DD-r²SCAN predicts that H$_{\mathrm{i}}$ in diamond (C) (net spin moment: 0 μB for charge +1, 1 μB for charge 0) has a mass-weighted displacement ΔQ between the charge states (+1/0) of 0.90 amu^½ Å and a largest displacement of an atom between the charge states (+1/0) of 0.49 Å.
r²SCAN+rVV10 predicts that P42/nmc tetragonal ZrO$_2$:(Al,F), Al on 6.25% of cation sites, F on 3.12% of anion sites (fully relaxed, single Zr$_{30}$Al$_2$O$_{62}$F$_2$ SQS) has a mean Bader charge of Al of 2.60 e, a mean Bader charge of Zr of 2.69 e, a mean Bader charge of O of -1.36 e and a mean Bader charge of F of -0.84 e.
RPBE gives a single titanium adatom on the (111) surface of TiN with a full monolayer of oxygen where the next nitrogen layer would be (remark: the same calculation in r2SCAN+rVV10 missed its lab check on barriers; an idealized termination) a hopping diffusion barrier in the easiest direction of 1.261 eV.
HSE06 hybrid DFT predicts that Bi$_{\mathrm{Ga}}$ in beta-Ga$_2$O$_3$ (most favourable atomic arrangement for each defect charge) (remark: the supercell may bias an open shell's anisotropy; not checked against measurements) has a transition level above the valence band top at a hydrostatic volume change of -1.5% (+2/+1) of 2.067 eV, a transition level above the valence band top at a hydrostatic volume change of +1.5% (+2/+1) of 1.965 eV, a transition level above the valence band top at -2% biaxial strain in the (001) plane (+2/+1) of 2.150 eV, a transition level above the valence band top at +2% biaxial strain in the (001) plane (+2/+1) of 1.787 eV, a transition level above the valence band top at -1% strain under uniaxial stress along [100] (+2/+1) of 2.040 eV and a transition level above the valence band top at +1% strain under uniaxial stress along [100] (+2/+1) of 1.989 eV.
RPBE gives regular network Si-O bond near the interface of a-SiO$_2$ with an a-HfO$_2$ overlayer (1.3 Å into the amorphous SiO2 from interface 1, total charge 0, reaction: Si-O + HF → Si-F + H-O) (remark: one path at one site in one model; an end point may not be fully relaxed; more than one step, with one saddle converged; the path dips below its start; not checked against measurements) a forward barrier of 1.57 eV.
ωB97X-D3(BJ) gives gaseous NiF(dmap) (name: (1-dimethylamino-2-propoxo)fluoronickel) a Ni-F distance of 1.782 Å, a Ni-O distance of 1.789 Å, a Ni-N distance of 2.062 Å, a F-Ni-N angle of 104 degrees, a F-Ni-O angle of 168 degrees and a N-Ni-O angle of 88 degrees.
RPBE ΔSCF on r²SCAN+rVV10 geometries gives a surface Ru atom (bonded to H and 9 Ru, and to 2 C of the adsorbate; 0.1 Å above the adsorbate-free surface's top heavy atom) beside intact adsorbed acetylacetone (enol) on bare Ru(0001) (coverage 0.99 per nm²) (remark: its lab check passed, but had no case like this) a core-level Ru 3d5/2 binding energy (from the Fermi level, calibrated to one measured line) of 279.71 eV and a core-level Ru 3d5/2 binding-energy shift (relative to the substrate's own line) of -0.28 eV.
rev-vdW-DF2 gives ZrCl in R$\bar{3}$m, #166 (remark: not checked against measurements) a formation energy of -1.4 eV per atom. As measured, it has a formation enthalpy of -63 kcal/mol, or -1.37 eV/atom (single crystal, 298.15 K).
TASK predicts that In-deficient site (V_In) with 2 H added, close to the a-Al$_2$O$_3$/a-In$_3$GaZn$_2$O$_8$ interface (distance from interface 1 into the amorphous In$_3$GaZn$_2$O$_8$: 2.3 Å) (remark: one site in one model; the glass itself may hold the carrier; the same calculation in HSE06 missed its lab check) has a transition level above valence band of amorphous In3GaZn2O8 (+1/-1) of 0.53 eV.
rev-vdW-DF2 gives Mo(NH$_2$)F*-to-Mo(HF)(NH)* conversion on Mo/N-terminated beta-Mo$_2$N(001) (remark: this method puts whole depositions too far uphill) a reaction energy (each species adsorbed separately) of 2.07 eV.
rev-vdW-DF2 gives the cyclic surface species cyclo[CH(SiCl$_3$)CHCHCHCH] on the mixed cobalt/silicon-terminated CoSi$_2$(110) face (remark: this method missed its lab check) an adsorption energy (negative if bound) of -1.56 eV and a formation energy (against HCl(g), SiH4(g), CH4(g) and H2(g)) of 1.88 eV.
ωB97M-V//ωB97X-D3(BJ) gives the gas-phase ion-pair formation e⁻ + AlCl(NHtBu) → AlCl⁻ + NHtBu⁺ (rearranged) + e⁻ (remark: not checked against measurements) a thermochemical threshold energy at 0 K of 6.94 eV.
ωB97M-V//ωB97X-D3(BJ) predicts that the gas-phase dissociation PHMe2⁺ → PMe2⁺ + H (remark: not checked against measurements) has a dissociation energy at 0 K of 2.87 eV.
rev-vdW-DF2 predicts that the elementary step SiBrCH$_3$(ad) → CH$_3$(ad) + SiBr(ad) on TiSi(210) terminated by Si atoms (axis order b < c < a) has a C-Si distance in the transition state (breaking bond) of 3.12 Å, a magnitude of the transition state's imaginary frequency (rigid slab) of 106 cm-1, a net Bader charge on the adsorbate in the transition state of -0.77 e and a zero-point correction to the forward barrier of -0.09 eV.
r²SCAN+rVV10 gives a 4-layer stack of BN in Ab Bc Cb Bc stacking (sites lettered from the bottom, anions in capitals) (remark: not checked against measurements) a share of the conduction band minimum on layer 1 from the bottom of 9 %, a share of the conduction band minimum on layer 2 from the bottom of 34 %, a share of the conduction band minimum on layer 3 from the bottom of 44 % and a share of the conduction band minimum on layer 4 from the bottom of 13 %.
r²SCAN+rVV10 predicts that a Cl atom (bonded to Hf, and to Hf of the surface) of intact adsorbed HfCl4 on fluorinated ($\bar{1}$11) facet of m-HfO$_2$ (θ_F = 18.3 nm⁻²) (areal coverage of 0.76 per square nanometer) (remark: the surface is metastable, as it has a lower form; partly dissociated, with a bond stretched by over 18%; a bond of the surface opens) has a bond length Cl-Hf of 2.72 Å, a bond length Cl-Hf (to the surface) of 2.49 Å and a height above the adsorbate-free surface's top heavy atom of 0.5 Å.